Calculated properties

Ba-doped tetragonal (P42/nmc) HfO2 with Ba on 3.12% of cation sites and compensating vacancies on 1.56% of O sites, coherent with the (111) plane of the polar phase at -2% biaxial strain, in its own most stable orientation, one SQS supercell (Hf31BaO63); r²SCAN+rVV10 (remark: the tetragonal cell is distorted, and is tetragonal only on average); effective coordination number of Ba 8.1; average length of bonds to Ba 2.600 Å; effective coordination number of Hf 6.7; average length of bonds to Hf 2.126 Å; effective coordination number of O 3.4; average length of bonds to O 2.130 Å
polar Pca2₁ phase of ZrO2 with 3.12 cat.% Ba and compensating vacancies on 1.56% of O sites, coherent with the (001) plane of the polar phase at +2% biaxial strain, in its own most stable orientation, one SQS supercell (Zr31BaO63); r²SCAN+rVV10; effective coordination number of Ba 6.8; average length of bonds to Ba 2.612 Å; effective coordination number of Zr 6.5; average length of bonds to Zr 2.149 Å; effective coordination number of O 3.3; average length of bonds to O 2.149 Å